Calculated properties

[r2SCAN meta-GGA] monoclinic ordered Ge₀.₂₅Si₀.₇₅ in P2/m, #10, in the unit cell of SnSi₃: average distance from each atom to its closest neighbor = 2.455 Å, Ge-site bond length averaged over the 4 nearest neighbours = 2.504 Å
[rev-vdW-DF2] tetragonal TlAl₂CAs in P4mm, #99, in the unit cell of TlAl₂CP: average distance from each atom to its closest neighbor = 2.250 Å, As-site bond length averaged over the 4 nearest neighbours = 2.506 Å
[GGA-PBE] rhombohedral InBP₂ in R3m, #160, (101̄0) in-plane biaxial strain of +3%, no out-of-plane cell relaxation: average distance from each atom to its closest neighbor = 2.201 Å, shortest bond length from In to its first coordination sphere = 2.484 Å, distance from indium to the furthest atom in its first coordination sphere = 2.648 Å
[GGA-PBE] monoclinic ordered ZnGa₀.₅Al₁.₅O₄ in Cm, #8, in the unit cell of Zn₂InAl₃O₈: average distance from each atom to its closest neighbor = 1.947 Å, Ga-site bond length averaged over the 6 nearest neighbours = 2.110 Å